Calculated properties

formula & space group & functional & enthalpy of formation [eV/atom] \\
\hline
MnFeSnSb2(PO4)6 & R3 & r²SCAN+U & -2.21 \\
Na$_3$ReO$_4$(O$_2$) & I4/mcm & r2SCAN meta-GGA & -1.52 \\
Ti4C3Se & R-3m & r2SCAN meta-GGA & -1.04 \\
Nb$_3$Ni$_2$Si & Cmcm & r2SCAN meta-GGA & -0.35 \\
Ag$_{15}$GaAl$_{16}$Te$_8$S$_{24}$ & P1 & r²SCANh & -0.80 \\
ThNi$_2$Si$_2$C & I4/mmm & r2SCAN meta-GGA & -0.64 \\
HfHg$_2$B & P$\bar{3}$m1 & r2SCAN meta-GGA & -0.40 \\
Tm$_{15}$Co$_{16}$Ni$_{17}$ & F$\bar{4}$3m & r2SCAN meta-GGA & -0.32 \\
HfTi$_3$Si$_4$O$_{16}$ & P$\bar{4}$m2 & r2SCAN meta-GGA & -3.14 \\
Mn$_{11}$RhSe$_{12}$ & C2/m & r2SCAN meta-GGA & -0.85 \\
PdReN2 & P63/mmc & r2SCAN meta-GGA & -0.17 \\
Sr$_2$BeWO$_6$ & Fm$\bar{3}$m & r2SCAN meta-GGA & -2.84 \\
La$_2$YTa$_3$O$_{12}$ & C2/c & r2SCAN meta-GGA & -3.52 \\
SrMg$_6$Al$_6$Ti$_2$O$_{20}$ & R$\bar{3}$ & r²SCAN+U & -3.22 \\
ScTaAl$_2$ & P4/mmm & r2SCAN meta-GGA & -0.36 \\
Rb$_2$Sn$_2$O$_3$ & R$\bar{3}$m & r²SCAN+rVV10 & -1.62 \\